DFT results

We ran r2SCAN shifted to the HSE06 gap on CoCu2Ba2O2S2 in I4/mmm and found that its calculated onset above band gap is 0.08 eV, its onset of direct absorption at 10 per μm is 3.01 eV, its direct absorption at 589 nm is 0.00 per μm and its efficiency of an ideal solar cell 0.5 μm thick by direct absorption is 10.6 %.